Calculated properties

oxygen on the (0001) face of beryllium by HSE06 (our DFT code) -> O adsorption energy at 1/4 ML -3.90 eV, O adsorption energy from 1/4 to 1/2 ML -3.69 eV, O adsorption energy from 1/2 to 1 ML -1.67 eV
O* on the Nb(110)-supported V monolayer with -2% applied strain by PET-MAD (a learned potential) -> O adsorption energy at 1/4 ML -6.53 eV, O adsorption energy from 1/4 to 1/2 ML -6.19 eV, O adsorption energy from 1/2 to 1 ML -5.40 eV, upright O vibration at 1/4 ML 467 cm⁻¹
oxygen chemisorbed on a one-atom-thick nickel overlayer on the (111) face of rhodium by r2SCAN (our DFT code) -> O adsorption energy at 1/4 ML -2.87 eV, O adsorption energy from 1/4 to 1/2 ML -2.26 eV, O adsorption energy from 1/2 to 1 ML -1.12 eV, change in work function at 1/4 ML 0.51 eV, upright O vibration at 1/4 ML 385 cm⁻¹
O/Th(111) (ε = +2%) by r2SCAN (VASP, four layers) -> O adsorption energy at 1/4 ML -5.67 eV, O adsorption energy from 1/4 to 1/2 ML -5.63 eV, change in work function at 1/4 ML -0.039 eV, upright O vibration at 1/4 ML 347 cm⁻¹
O/V(110) (ε = +0.5%) by the mean of r2SCAN and BEEF-vdW -> O adsorption energy at 1/4 ML -5.17 eV, O adsorption energy from 1/4 to 1/2 ML -4.58 eV, O adsorption energy from 1/2 to 1 ML -3.65 eV, change in work function at 1/4 ML -0.15 eV, upright O vibration at 1/4 ML 506 cm⁻¹, energy of swapping the top two layers under oxygen 0.00 eV/atom
oxygen on a monolayer of Lu on Sc(0001) at +7% strain by the mean of r2SCAN and BEEF-vdW -> O adsorption energy at 1/4 ML -6.37 eV, O adsorption energy from 1/4 to 1/2 ML -6.26 eV, O adsorption energy from 1/2 to 1 ML -6.18 eV, energy of swapping the top two layers under oxygen -0.12 eV/atom
O/K(110) (ε = +1%) by PET-MAD (a learned potential) -> O adsorption energy at 1/4 ML -3.87 eV, O adsorption energy from 1/4 to 1/2 ML -3.47 eV, O adsorption energy from 1/2 to 1 ML -3.25 eV, upright O vibration at 1/4 ML 265 cm⁻¹
O/Ti(0001) (ε = +3%) by PET-MAD (a learned potential) -> O adsorption energy at 1/4 ML -7.34 eV, O adsorption energy from 1/4 to 1/2 ML -7.19 eV, O adsorption energy from 1/2 to 1 ML -6.36 eV, upright O vibration at 1/4 ML 490 cm⁻¹
O/Pt(1 ML)/Os/Ru(0001) (ε = +5.5%) by the mean of r2SCAN and BEEF-vdW -> O adsorption energy at 1/4 ML -0.848 eV, O adsorption energy from 1/4 to 1/2 ML -0.513 eV, O adsorption energy from 1/2 to 1 ML 0.505 eV, upright O vibration at 1/4 ML 412 cm⁻¹, energy of swapping the top two layers under oxygen 0.010 eV/atom
oxygen adsorbed on a single atomic layer of rhenium over osmium on platinum (111) by HSE06 (our DFT code, free layers: 2, layers: 4) -> O adsorption energy at 1/4 ML -3.70 eV, O adsorption energy from 1/4 to 1/2 ML -3.62 eV, O adsorption energy from 1/2 to 1 ML -3.28 eV, change in work function at 1/4 ML -0.01 eV
O* on the Ta(110)-supported W monolayer with +2% applied strain by PET-MAD (a learned potential) -> O adsorption energy at 1/4 ML -5.44 eV, O adsorption energy from 1/4 to 1/2 ML -5.15 eV, O adsorption energy from 1/2 to 1 ML -4.36 eV, upright O vibration at 1/4 ML 441 cm⁻¹
O* on the V(110)-supported Al monolayer with -0.6% applied strain by r2SCAN (VASP, free layers: 2, layers: 4) -> O adsorption energy at 1/4 ML -4.25 eV, O adsorption energy from 1/4 to 1/2 ML -4.23 eV, O adsorption energy from 1/2 to 1 ML -4.69 eV, change in work function at 1/4 ML 0.52 eV, upright O vibration at 1/4 ML 453 cm⁻¹
+4% strained Pt/Pt/Pd(111) slab with adsorbed O atoms by r2SCAN (VASP, free layers: 2, k points: 12, layers: 4, spin orbit: False) -> O adsorption energy at 1/4 ML -1.61 eV, O adsorption energy from 1/4 to 1/2 ML -1.08 eV, change in work function at 1/4 ML 0.15 eV, upright O vibration at 1/4 ML 414 cm⁻¹
oxygen on the (0001) face of rhenium by r2SCAN (our DFT code) -> O adsorption energy at 1/4 ML -3.86 eV, O adsorption energy from 1/4 to 1/2 ML -3.83 eV, change in work function at 1/4 ML 0.15 eV, upright O vibration at 1/4 ML 541 cm⁻¹
oxygen on a monolayer of Ti on Zr(0001) by PET-MAD (a learned potential) -> O adsorption energy at 1/4 ML -7.39 eV, O adsorption energy from 1/4 to 1/2 ML -7.17 eV, O adsorption energy from 1/2 to 1 ML -6.34 eV, upright O vibration at 1/4 ML 464 cm⁻¹
oxygen on Rh(111) at +2% strain by RPA (VASP) -> O adsorption energy at 1/4 ML -1.74 eV
O/Ag(111) (ε = -1%) by BEEF-vdW (Quantum ESPRESSO, free layers: 2, k points: 12, layers: 4) -> O adsorption energy at 1/4 ML -0.206 eV, change in work function at 1/4 ML 1.33 eV
O* on Al_ML/Re/Al(111) by the mean of r2SCAN and BEEF-vdW -> O adsorption energy at 1/4 ML -4.35 eV, O adsorption energy from 1/4 to 1/2 ML -4.34 eV, O adsorption energy from 1/2 to 1 ML -5.28 eV, change in work function at 1/4 ML 0.55 eV, upright O vibration at 1/4 ML 456 cm⁻¹, energy of swapping the top two layers under oxygen 1.4 eV/atom
O/Co(0001) (ε = +1%) by PET-MAD (a learned potential) -> O adsorption energy at 1/4 ML -4.15 eV, O adsorption energy from 1/4 to 1/2 ML -3.41 eV, O adsorption energy from 1/2 to 1 ML -2.17 eV, upright O vibration at 1/4 ML 543 cm⁻¹
O* on the Re(0001)-supported Ir monolayer with -4.5% applied strain by r2SCAN (VASP, free layers: 2, k points: 12, layers: 4, spin orbit: False) -> O adsorption energy at 1/4 ML -1.32 eV, O adsorption energy from 1/4 to 1/2 ML -0.722 eV, change in work function at 1/4 ML 0.53 eV, upright O vibration at 1/4 ML 518 cm⁻¹
O/Pb(111) (ε = +3%) by r2SCAN (our DFT code, four layers) -> O adsorption energy at 1/4 ML -1.50 eV, O adsorption energy from 1/4 to 1/2 ML -1.56 eV, O adsorption energy from 1/2 to 1 ML -1.56 eV, upright O vibration at 1/4 ML 245 cm⁻¹
O* on the Pt(111)-supported Tc monolayer with +2.4% applied strain by PET-MAD (a learned potential) -> O adsorption energy at 1/4 ML -5.02 eV, O adsorption energy from 1/4 to 1/2 ML -4.57 eV, O adsorption energy from 1/2 to 1 ML -3.85 eV, upright O vibration at 1/4 ML 487 cm⁻¹
O* on the Ru(0001)-supported Re monolayer with +3% applied strain by PET-MAD (a learned potential) -> O adsorption energy at 1/4 ML -4.65 eV, O adsorption energy from 1/4 to 1/2 ML -4.61 eV, O adsorption energy from 1/2 to 1 ML -3.89 eV, upright O vibration at 1/4 ML 529 cm⁻¹
O* on the Ru(0001)-supported W monolayer with +1% applied strain by BEEF-vdW (VASP) -> O adsorption energy at 1/4 ML -3.95 eV, change in work function at 1/4 ML 0.01 eV